DFT results

Compound  System  Method  Remark  O 1s binding energy (referenced to the vacuum level of the adsorbate-free surface, calibrated to one measured line) [eV]  O 1s core-level shift with respect to the substrate line [eV]  Initial-state component of the O 1s binding energy shift with respect to the substrate line [eV]  Final-state contribution to the O 1s core-level shift relative to the substrate peak [eV]
clean (001) face of HfO2 in the monoclinic phase  surface O atom (bonded to 2 Hf, and to Si of the adsorbate; 0.1 Å above the adsorbate-free surface's top heavy atom) beside reacted Si(OEt)4 (split into C6H15O3Si (on Hf and O) and C2H5O (on Hf)), surface concentration Γ = 0.95 nm⁻²  r2SCAN ΔSCF on r2SCAN+rVV10 geometries  its lab check passed, but had no case like this; the surface is metastable, as it has a lower form; other products may be lower  537.37  1.32  0.60  0.72